| Compound | Symmetry | Method | Calculated band gap [eV] |
|---|---|---|---|
| NbSn2Bi | Fmmm | r2SCAN+rVV10 | 0.00 |
| FePdPt | Cmmm | r2SCAN meta-GGA | 0.00 |